Computed values

stibnite Sb₂S₃, nanosheet, layer count 1 by r2SCAN+rVV10 → E_vac − E_CBM 4.08 eV
titanium nickel arsenide (Ti₂NiAs) (space group P2₁/m, #11), (001) surface plane, 13.1 Å thick film by HSE06 (remark: doubtful: it includes the strain energy of another functional's geometry) → γ_surf 2.07 J/m²
magnesium tin iron fluoride (MgSnFeF₆) (space group C2, #5), (100) surface plane, 7.9 Å thick film by HSE12s (remark: doubtful: it includes the strain energy of another functional's geometry) → γ_surf 0.35 J/m²
Be₁₂Au intermetallic (space group I4/mmm, #139), silver-for-gold substitution, 1 in every 4 substituted by HSE06 → ΔE_sub 0.54 eV
Au₈AgIn₂ intermetallic (space group Immm, #71), (001) surface plane, 5.9 Å thick film by PBEsol (remark: doubtful) → electronic density of states near the Fermi level (within about 0.2 eV) 0.291 states/eV per atom
nickel germanide (NiGe) (space group P4/nmm, #129) by PBEsol → electronic density of states near the Fermi level (within about 0.4 eV) 0.339 states/eV per atom
Ca2NBr (space group R-3m) by PBEsol → formation energy -1.54 eV/atom
scandium molybdenum nitride (Sc₅MoN₆) (space group C2/m, #12), (010) surface plane, 4.7 Å thick film by HSE06 → electronic density of states near the Fermi level (within about 0.2 eV) 0.352 states/eV per atom
Sc₄Pt₂Zn intermetallic (space group R3̄m, #166), zirconium-for-scandium substitution (11-fold site), 1 in every 16 substituted by r2SCAN → electronic density of states near the Fermi level (within about 0.4 eV) 0.642 states/eV per atom
HfTaSe (space group P4/nmm), sheet, 2 layers by HSE03 → electronic density of states near the Fermi level (within about 0.2 eV) 0.501 states/eV per atom
TiRh₅ intermetallic (space group Cmmm, #65) by BLYP (remark: doubtful: it includes the strain energy of another functional's geometry) → formation energy -0.36 eV/atom
BaSrNCl (space group R3m, #160), (112̄0) surface plane, 11.8 Å thick film by HSE12s (remark: doubtful: it includes the strain energy of another functional's geometry) → γ_surf 0.57 J/m²
potassium copper phosphide (K₂CuP) (space group Cmcm, #63), neutral potassium vacancy, 32-atom supercell, elemental reference states by r2SCAN → E_form 1.15 eV
yttrium scandium indium nitride (YSc₃In₂N₆) (space group P3m1, #156), neutral fluorine at an interstitial site, 48-atom supercell, elemental reference states by LDA (remark: doubtful: it includes the strain energy of another functional's geometry) → E_form -1.11 eV
scandium platinum carbide (Sc₃PtC) (space group Imma, #74), neutral scandium vacancy (13-fold site), cell size N_atoms = 30 by PBEsol (remark: doubtful: a label or description may not fit the structure that was computed) → electronic density of states near the Fermi level (within about 0.4 eV) 0.769 states/eV per atom
tetragonal scheelite BiVO₄ by PBEsol → B_0 138 GPa; vs experiment: BiVO4 (C2/c): bulk modulus = 150 GPa
ScIr2Ga4 (space group R-3m) by r2SCAN → lattice parameter a 4.320 angstrom, c lattice constant 20.82 angstrom
In₄GaP₄As (space group I4̄m2, #119) by r2SCAN → computed largest energy gap near the Fermi level 0.879 eV, computed E_gap (HOMO-LUMO) 0.879 eV
MgCd₂SSe₂ (space group P3m1, #156), tellurium-for-selenium substitution (next to 3 Cd and 3 Mg), 1 in every 18 substituted by PBEsol → ΔE_sub 0.89 eV
Pb₅S₂SeTe₂ (space group C2, #5), arsenic-for-sulfur substitution (site 1 of 2), 1 in every 6 substituted by LAK (remark: doubtful: it includes the strain energy of another functional's geometry) → ΔE_sub 2.05 eV
stannite Cu₂HgSnS₄ by HSE06 (remark: doubtful: it includes the strain energy of another functional's geometry) → formation energy -0.39 eV/atom
YNi₂Al₂ intermetallic (space group I4/mmm, #139), (100) surface plane, 8.1 Å thick film by PBEsol → electronic density of states near the Fermi level (within about 0.2 eV) 0.709 states/eV per atom
TiNi₇ intermetallic (space group Fm3̄m, #225), hafnium-for-titanium substitution, 1 in every 4 substituted by HISS (remark: doubtful: the cells may be in different spin or electronic states, so their differences needn't come from the stated change) → electronic density of states near the Fermi level (within about 0.4 eV) 0.210 states/eV per atom, DOS spin polarization near E_F -25.35 %, cell spin magnetic moment 13.82 Bohr magnetons
PtIn₂ intermetallic (space group I4/mcm, #140), (101) surface plane, 6.4 Å thick film by AM05 → electronic density of states near the Fermi level (within about 0.2 eV) 0.510 states/eV per atom